tetragonal NbO4Y (space group P-4m2) was studied in r2SCAN, where its theoretical band gap Eg equals 2.09 eV. In experiments on NbO4Y (C2/c), the optical gap is 4.1 eV (absorbance spectrum).

Within PBE, cubic SrSnO3 (space group Pm-3m) (+2% uniaxial strain along [111]) is found to have a CBM effective mass of 0.17 m_e.

Within RPBE+D3, monoclinic Hg2Te3Zn (space group C2) (+2% isotropic strain within the (001) plane) is found to have a volume of 31.0 A^3/atom.

Within MS2, AlYO3 (space group P3m1) is found to have a theoretical band gap Eg of 3.18 eV.

tetragonal Cu2O4SnZn (space group P4mm) (at 1 GPa) was studied in revPBE+D3(BJ), where its density of states within about 0.2 eV of the Fermi energy equals 0.267 states/eV per atom.

Within PBEsol, monoclinic ordered Zr0.25Ti0.75Si0.75Ge0.25 (space group Pm) (-1.5% isotropic strain within the (010) plane) is found to have a volume of 15.2 A^3/atom.

Sr2ZrNbO6 (space group I4/m) was studied in MACE-MPA-0 (machine-learned potential), where its energy relative to the P4/mmm phase equals -24.23 meV/atom.

hexagonal NaSbSn (space group P6_3mc) was studied in r2SCAN, where its volume equals 31.8 A^3/atom.

VSe2 (space group P-3m1) (+2.25% biaxial strain in the (0001) plane) was studied in PBE+D3(BJ), where its density of states within about 0.4 eV of the Fermi energy equals 0.659 states/eV per atom, its maximum local spin moment equals 0.622 Bohr magnetons, its strain energy Es equals 6.925 meV/atom and its ⟨σ∥⟩ (tension positive) equals 2.602 GPa.

WSeTe (space group P63mc) was studied in PBE+D3(BJ), where its volume equals 21.9 A^3/atom.

AsI3 (space group R-3) was studied in rev-vdW-DF2, where its theoretical band gap Eg equals 1.93 eV. When it is measured, the band gap is 2.31 eV (90 K, indirect, optical absorption).

Within PBEsol, monoclinic NiPt2Si4Zr (space group Pm) (+1.2% strain applied along the [001] axis) is found to have a density of states within about 0.2 eV of the Fermi energy of 0.542 states/eV per atom, a strain energy Es of 0.612 meV/atom and a stress along the uniaxial loading direction (positive for tension) of 1.069 GPa.